Computed values

cubic In2O3, interstitial nitrogen atom, net magnetization 1 μB (q = +2), 2 μB (q = +1) / DD-r²SCAN (remark: one vibration describes it poorly; from an extrapolated curve; such barriers missed their lab check, and real ones can be far lower) / ΔE_b for electron capture, q = +2 (classical, from potential energy curves along the configuration coordinate) 2.06 eV / Marcus activation energy for electron capture by the defect in charge state +2 0.33 eV